When v_{O}× (3-fold site) in monoclinic VAlSrO₅ (C2/c) (32-atom supercell, referenced to the pure elements) is calculated with GAM (remark: doubtful: it includes the strain energy of another functional's geometry), the defect formation enthalpy ΔHf is 3.55 eV.
We ran r2SCAN on Hᵢ× in hexagonal AlNbZrC (P6̄m2) (32-atom supercell, referenced to the pure elements) and found that its defect formation enthalpy ΔHf is -0.30 eV.
When Mg_{Al}× in trigonal AlPt₂Y₃Mg₃ (P31m) (54-atom supercell, referenced to the pure elements) is calculated with rev-vdW-DF2 (remark: doubtful: it includes the strain energy of another functional's geometry), the defect formation enthalpy ΔHf is 0.79 eV.
We ran PET-OMat-S (machine-learned potential) on a neutral Pt vacancy (site 2 of 4) in Sc2Pt9Zn (P4/mmm) (24-atom cell, from the pure elements) and found that its defect formation enthalpy ΔHf is 1.71 eV.
We ran r²SCAN+rVV10 on V_{In}× (site 1 of 4) in monoclinic AlIn₄P₂As₃ (Cm) (30-atom supercell, referenced to the pure elements) (remark: doubtful: it includes the strain energy of another functional's geometry) and found that its defect formation enthalpy ΔHf is 4.44 eV.
We ran SOGGA on Sr_{Si}× in cubic perovskite strontium metasilicate (40-atom supercell, referenced to the pure elements) (remark: doubtful: it includes the strain energy of another functional's geometry) and found that its defect formation enthalpy ΔHf is 8.38 eV.
We ran HSE06 on V_{O}× (site 3 of 4) in monoclinic RhLa₄O₇ (C2/m) (36-atom supercell, referenced to the pure elements) (remark: doubtful: it includes the strain energy of another functional's geometry) and found that its defect formation enthalpy ΔHf is 1.88 eV.
We ran PBEsol on a neutral Ni-on-Zr antisite in ZrNi3Ge2Si2 (Pm) (32-atom cell, from the pure elements) and found that its defect formation enthalpy ΔHf is 1.81 eV.
When V_{Ba}× (12-fold site) in tetragonal Sc₂Ba₃O₇ (I4/mmm) (24-atom supercell, referenced to the pure elements) is calculated with LDA (remark: doubtful: it includes the strain energy of another functional's geometry), the defect formation enthalpy ΔHf is 10.15 eV.
We ran HSE06 on V_{O}× (6-fold site) in A-type promethium oxide (oxygen-rich, 30 atoms/cell) (remark: doubtful: it includes the strain energy of another functional's geometry) and found that its defect formation enthalpy ΔHf is 6.18 eV.
When neutral vanadium on the Ru site in cubic RuV₇ (Im3̄m) (ruthenium-rich, 32 atoms/cell) is calculated with PBEsol, the defect formation enthalpy ΔHf is 1.35 eV.
We ran HSE06 on V_{Fe}× in trigonal FeMn₄Ge₃ (P3̄1m) (32-atom supercell, referenced to the pure elements) (remark: doubtful: it includes the strain energy of another functional's geometry) and found that its defect formation enthalpy ΔHf is 0.40 eV.
We ran r2SCAN on a neutral C interstitial in Mg6In2Ga (P-62m) (27-atom cell, from the pure elements) (remark: doubtful) and found that its defect formation enthalpy ΔHf is 1.93 eV.
When V_{Te}× (site 1 of 4) in a sheet of Sb₄SSeTe₄ (20-atom supercell, referenced to the pure elements) is calculated with LDA (remark: doubtful: it includes the strain energy of another functional's geometry), the defect formation enthalpy ΔHf is 1.75 eV.
When Pd_{Mg}× (14-fold site) in rhombohedral AgPdPt₂Mg₄ (R3̄m) (32-atom supercell, referenced to the pure elements) is calculated with PBEsol, the defect formation enthalpy ΔHf is 0.97 eV.
When a neutral Zr-on-Mg antisite in Mg2Zr3Pd3 (P63/mcm) (32-atom cell, from the pure elements) is calculated with LDA (remark: doubtful: it includes the strain energy of another functional's geometry), the defect formation enthalpy ΔHf is 0.60 eV.